Computed values

Compound; Space group; Case; Method; Density of states within about 0.2 eV of the Fermi level [states/eV per atom]
Sc2Ta2Al3; P6/mmm; -; LDA; 0.593
Nb4C2PS; P-6m2; -2.4% biaxial strain in the (0001) plane; SCAN; 0.391